- interstitial Ga in amorphous Ga₂O₃, charge: +3, configurational average over supercells: r2SCAN meta-GGA (remark: a learned potential made the glass) Bader charge of Ga at the start of migration 1.96 e, net magnetic moment (spin) before the hop 0.0 Bohr magnetons, distance between Ga and the closest neighboring atom in the initial configuration for migration 1.84 Å, strain energy of the glass in the initial state of migration 5.05 eV